{"compound": "hydroxylated monoclinic HfO2(-111), with 2.3 terminal OH and 2.3 bridging OH per nm², after adsorbing 6.1 HF per nm²", "system": "1.31 nm² cell", "method": "RPBE//r2SCAN+rVV10", "remark": "a rebuilt layer, which a real surface needn't reach", "vacuum-level shift ΔE_vac from the unmodified surface, with the slab-interior potential as reference [eV]": 0.18}